Calculated properties

| compound | system | theory | remark | result |
|---|---|---|---|---|
| isolated neutral Fe–Hf atom pair | lowest electronic state found, classical scattering, repulsive part of the potential, vs. center-of-mass energy | scalar-relativistic LDA | not checked against measurements | momentum-transfer cross section (at 100 eV) 3.72 Å²; momentum-transfer cross section (at 300 eV) 2.52 Å²; momentum-transfer cross section (at 1000 eV) 1.50 Å²; momentum-transfer cross section (at 3000 eV) 0.835 Å² |
| isolated neutral As–Au atom pair | lowest electronic state found, classical scattering, repulsive part of the potential, vs. center-of-mass energy | scalar-relativistic MP2 | not checked against measurements | momentum-transfer cross section (at 100 eV) 4.80 Å²; momentum-transfer cross section (at 300 eV) 3.18 Å²; momentum-transfer cross section (at 1000 eV) 1.80 Å²; momentum-transfer cross section (at 3000 eV) 0.994 Å² |
| isolated neutral As–Cs atom pair | lowest electronic state found, classical scattering, repulsive part of the potential, vs. center-of-mass energy | scalar-relativistic ωB97M-V | not checked against measurements | momentum-transfer cross section (at 100 eV) 5.28 Å²; momentum-transfer cross section (at 300 eV) 3.23 Å²; momentum-transfer cross section (at 1000 eV) 1.76 Å²; momentum-transfer cross section (at 3000 eV) 0.918 Å² |
| an isolated pair of neutral N and Os atoms | lowest electronic state found, classical scattering by the repulsive part of the potential, by centre-of-mass energy | scalar-relativistic CCSD(T) | not checked against measurements | momentum-transfer cross section (at 100 eV) 2.61 Å²; momentum-transfer cross section (at 300 eV) 1.66 Å²; momentum-transfer cross section (at 1000 eV) 0.871 Å²; momentum-transfer cross section (at 3000 eV) 0.417 Å² |
| isolated neutral Xe–La atom pair | lowest electronic state found, classical scattering, repulsive part of the potential, vs. center-of-mass energy | scalar-relativistic PBE0 | not checked against measurements | momentum-transfer cross section (at 100 eV) 6.88 Å²; momentum-transfer cross section (at 300 eV) 4.12 Å²; momentum-transfer cross section (at 1000 eV) 2.19 Å²; momentum-transfer cross section (at 3000 eV) 1.15 Å² |
| isolated neutral Cl–Xe atom pair | lowest electronic state found, classical scattering, repulsive part of the potential, vs. center-of-mass energy | scalar-relativistic MP2 | not checked against measurements | momentum-transfer cross section (at 100 eV) 4.90 Å²; momentum-transfer cross section (at 300 eV) 2.89 Å²; momentum-transfer cross section (at 1000 eV) 1.42 Å² |
| isolated neutral Y–Sn atom pair | lowest electronic state found, classical scattering, repulsive part of the potential, vs. center-of-mass energy | scalar-relativistic LDA | not checked against measurements | momentum-transfer cross section (at 100 eV) 5.33 Å²; momentum-transfer cross section (at 300 eV) 3.30 Å²; momentum-transfer cross section (at 1000 eV) 1.84 Å²; momentum-transfer cross section (at 3000 eV) 0.977 Å² |
| an isolated pair of neutral Te and Bi atoms | lowest electronic state found, classical scattering by the repulsive part of the potential, by centre-of-mass energy | scalar-relativistic CCSD(T) | not checked against measurements | momentum-transfer cross section (at 100 eV) 6.26 Å²; momentum-transfer cross section (at 300 eV) 4.09 Å² |
| isolated neutral Pb–Bi atom pair | lowest electronic state found, classical scattering, repulsive part of the potential, vs. center-of-mass energy | scalar-relativistic Hartree-Fock | not checked against measurements | momentum-transfer cross section (at 100 eV) 6.52 Å²; momentum-transfer cross section (at 300 eV) 4.37 Å²; momentum-transfer cross section (at 1000 eV) 2.60 Å²; momentum-transfer cross section (at 3000 eV) 1.48 Å² |
| an isolated pair of neutral Ne and Mn atoms | lowest electronic state found, classical scattering by the repulsive part of the potential, by centre-of-mass energy | scalar-relativistic Hartree-Fock | not checked against measurements | momentum-transfer cross section (at 100 eV) 2.69 Å²; momentum-transfer cross section (at 300 eV) 1.40 Å²; momentum-transfer cross section (at 1000 eV) 0.658 Å²; momentum-transfer cross section (at 3000 eV) 0.296 Å² |
| isolated neutral He–F atom pair | lowest electronic state found, classical scattering, repulsive part of the potential, vs. center-of-mass energy | scalar-relativistic PBE0 | not checked against measurements | momentum-transfer cross section (at 100 eV) 0.593 Å²; momentum-transfer cross section (at 300 eV) 0.272 Å²; momentum-transfer cross section (at 1000 eV) 0.0911 Å²; momentum-transfer cross section (at 3000 eV) 0.0245 Å² |
| an isolated pair of neutral Li and S atoms | lowest electronic state found, classical scattering by the repulsive part of the potential, by centre-of-mass energy | scalar-relativistic Hartree-Fock | not checked against measurements | momentum-transfer cross section (at 100 eV) 1.42 Å²; momentum-transfer cross section (at 300 eV) 0.678 Å²; momentum-transfer cross section (at 1000 eV) 0.249 Å²; momentum-transfer cross section (at 3000 eV) 0.0763 Å² |
| isolated neutral Tc–I atom pair | lowest electronic state found, classical scattering, repulsive part of the potential, vs. center-of-mass energy | scalar-relativistic r2SCAN | not checked against measurements | momentum-transfer cross section (at 100 eV) 5.55 Å²; momentum-transfer cross section (at 300 eV) 3.54 Å²; momentum-transfer cross section (at 1000 eV) 1.95 Å²; momentum-transfer cross section (at 3000 eV) 1.06 Å² |
| isolated neutral Zn–Br atom pair | lowest electronic state found, classical scattering, repulsive part of the potential, vs. center-of-mass energy | scalar-relativistic CCSD(T) | not checked against measurements | momentum-transfer cross section (at 100 eV) 3.80 Å²; momentum-transfer cross section (at 300 eV) 2.38 Å²; momentum-transfer cross section (at 1000 eV) 1.35 Å²; momentum-transfer cross section (at 3000 eV) 0.695 Å² |
| an isolated pair of neutral Li and Ba atoms | lowest electronic state found, classical scattering by the repulsive part of the potential, by centre-of-mass energy | scalar-relativistic MP2 | not checked against measurements; less sure, as one determinant describes the pair poorly | momentum-transfer cross section (at 300 eV) 1.28 Å²; momentum-transfer cross section (at 1000 eV) 0.532 Å²; momentum-transfer cross section (at 3000 eV) 0.210 Å² |
| isolated neutral Cu–Kr atom pair | lowest electronic state found, classical scattering, repulsive part of the potential, vs. center-of-mass energy | scalar-relativistic ωB97M-V | not checked against measurements | momentum-transfer cross section (at 100 eV) 3.79 Å²; momentum-transfer cross section (at 300 eV) 2.38 Å²; momentum-transfer cross section (at 1000 eV) 1.35 Å²; momentum-transfer cross section (at 3000 eV) 0.693 Å² |
| isolated neutral Cl–Lu atom pair | lowest electronic state found, classical scattering, repulsive part of the potential, vs. center-of-mass energy | scalar-relativistic PBE0 | not checked against measurements | momentum-transfer cross section (at 100 eV) 4.14 Å²; momentum-transfer cross section (at 300 eV) 2.52 Å²; momentum-transfer cross section (at 1000 eV) 1.33 Å²; momentum-transfer cross section (at 3000 eV) 0.687 Å² |
| isolated neutral In–Pb atom pair | lowest electronic state found, classical scattering, repulsive part of the potential, vs. center-of-mass energy | scalar-relativistic PBE0 | not checked against measurements | momentum-transfer cross section (at 100 eV) 5.88 Å²; momentum-transfer cross section (at 300 eV) 3.91 Å²; momentum-transfer cross section (at 1000 eV) 2.26 Å²; momentum-transfer cross section (at 3000 eV) 1.27 Å² |
| isolated neutral Ti–Zn atom pair | lowest electronic state found, classical scattering, repulsive part of the potential, vs. center-of-mass energy | scalar-relativistic r2SCAN | not checked against measurements | momentum-transfer cross section (at 100 eV) 3.43 Å²; momentum-transfer cross section (at 300 eV) 2.03 Å²; momentum-transfer cross section (at 1000 eV) 1.05 Å²; momentum-transfer cross section (at 3000 eV) 0.544 Å² |
| isolated neutral Li–Re atom pair | lowest electronic state found, classical scattering, repulsive part of the potential, vs. center-of-mass energy | scalar-relativistic PBE0 | not checked against measurements | momentum-transfer cross section (at 100 eV) 2.08 Å²; momentum-transfer cross section (at 300 eV) 1.14 Å²; momentum-transfer cross section (at 1000 eV) 0.520 Å²; momentum-transfer cross section (at 3000 eV) 0.220 Å² |
| isolated neutral H–Si atom pair | lowest electronic state found, classical scattering, repulsive part of the potential, vs. center-of-mass energy | scalar-relativistic CCSD(T) | not checked against measurements | momentum-transfer cross section (at 100 eV) 0.697 Å²; momentum-transfer cross section (at 300 eV) 0.246 Å²; momentum-transfer cross section (at 1000 eV) 0.0682 Å² |
| isolated neutral Sr–La atom pair | lowest electronic state found, classical scattering, repulsive part of the potential, vs. center-of-mass energy | scalar-relativistic LDA | not checked against measurements | momentum-transfer cross section (at 100 eV) 5.74 Å²; momentum-transfer cross section (at 300 eV) 3.53 Å²; momentum-transfer cross section (at 1000 eV) 1.89 Å²; momentum-transfer cross section (at 3000 eV) 1.01 Å² |
| isolated neutral He–Cr atom pair | lowest electronic state found, classical scattering, repulsive part of the potential, vs. center-of-mass energy | scalar-relativistic CCSD(T) | not checked against measurements | momentum-transfer cross section (at 100 eV) 1.22 Å²; momentum-transfer cross section (at 300 eV) 0.568 Å²; momentum-transfer cross section (at 1000 eV) 0.219 Å²; momentum-transfer cross section (at 3000 eV) 0.0722 Å² |
| isolated neutral Fe–Rh atom pair | lowest electronic state found, classical scattering, repulsive part of the potential, vs. center-of-mass energy | scalar-relativistic ωB97M-V | not checked against measurements | momentum-transfer cross section (at 100 eV) 3.69 Å²; momentum-transfer cross section (at 300 eV) 2.39 Å²; momentum-transfer cross section (at 1000 eV) 1.37 Å²; momentum-transfer cross section (at 3000 eV) 0.737 Å² |
| isolated neutral O–Mo atom pair | lowest electronic state found, classical scattering, repulsive part of the potential, vs. center-of-mass energy | scalar-relativistic Hartree-Fock | not checked against measurements | momentum-transfer cross section (at 100 eV) 2.52 Å²; momentum-transfer cross section (at 300 eV) 1.58 Å²; momentum-transfer cross section (at 1000 eV) 0.800 Å²; momentum-transfer cross section (at 3000 eV) 0.360 Å² |
| isolated neutral Br–Lu atom pair | lowest electronic state found, classical scattering, repulsive part of the potential, vs. center-of-mass energy | scalar-relativistic r2SCAN | not checked against measurements | momentum-transfer cross section (at 100 eV) 4.91 Å²; momentum-transfer cross section (at 300 eV) 3.09 Å²; momentum-transfer cross section (at 1000 eV) 1.72 Å²; momentum-transfer cross section (at 3000 eV) 0.963 Å² |
| isolated neutral B–Pd atom pair | lowest electronic state found, classical scattering, repulsive part of the potential, vs. center-of-mass energy | scalar-relativistic LDA | not checked against measurements | momentum-transfer cross section (at 100 eV) 2.25 Å²; momentum-transfer cross section (at 300 eV) 1.36 Å²; momentum-transfer cross section (at 1000 eV) 0.628 Å²; momentum-transfer cross section (at 3000 eV) 0.272 Å² |
| an isolated pair of neutral Cl and Ge atoms | lowest electronic state found, classical scattering by the repulsive part of the potential, by centre-of-mass energy | scalar-relativistic r2SCAN | not checked against measurements | momentum-transfer cross section (at 100 eV) 3.52 Å²; momentum-transfer cross section (at 300 eV) 2.03 Å²; momentum-transfer cross section (at 1000 eV) 1.03 Å²; momentum-transfer cross section (at 3000 eV) 0.495 Å² |
| an isolated pair of neutral H and Sc atoms | lowest electronic state found, classical scattering by the repulsive part of the potential, by centre-of-mass energy | scalar-relativistic r2SCAN | not checked against measurements | momentum-transfer cross section (at 100 eV) 0.811 Å²; momentum-transfer cross section (at 300 eV) 0.354 Å²; momentum-transfer cross section (at 1000 eV) 0.106 Å²; momentum-transfer cross section (at 3000 eV) 0.0281 Å² |
| isolated neutral Y–Ru atom pair | lowest electronic state found, classical scattering, repulsive part of the potential, vs. center-of-mass energy | scalar-relativistic PBE0 | not checked against measurements | momentum-transfer cross section (at 100 eV) 4.42 Å²; momentum-transfer cross section (at 300 eV) 2.98 Å²; momentum-transfer cross section (at 1000 eV) 1.72 Å²; momentum-transfer cross section (at 3000 eV) 0.902 Å² |
| isolated neutral Al–S atom pair | lowest electronic state found, classical scattering, repulsive part of the potential, vs. center-of-mass energy | scalar-relativistic CCSD(T) | not checked against measurements | momentum-transfer cross section (at 100 eV) 2.87 Å²; momentum-transfer cross section (at 300 eV) 1.51 Å²; momentum-transfer cross section (at 1000 eV) 0.697 Å²; momentum-transfer cross section (at 3000 eV) 0.280 Å² |
| isolated neutral Co–Sr atom pair | lowest electronic state found, classical scattering, repulsive part of the potential, vs. center-of-mass energy | scalar-relativistic LDA | not checked against measurements | momentum-transfer cross section (at 100 eV) 3.59 Å²; momentum-transfer cross section (at 300 eV) 2.33 Å²; momentum-transfer cross section (at 1000 eV) 1.33 Å²; momentum-transfer cross section (at 3000 eV) 0.688 Å² |